Computed values

- Mg3ZnSi2O8 (No. 8), uniaxial strain ε = +1% along [001]: HSE06 lowest optical phonon at the zone centre (negative if imaginary) 80.28 cm⁻¹